1. BiGe3Te6 (#2), (001) slab: r2SCAN+rVV10 IP 5.04 eV
2. Bi4CdO8 (P-1), (10-1) surface: DFT (r2SCAN) IP 4.47 eV
3. TlGaTe2 (thallium gallium telluride) (#140), (110) slab: r2SCAN+rVV10 IP 4.50 eV
4. Sr2SnSe3F2 (Pnma), (011) surface: DFT (r2SCAN) IP 5.29 eV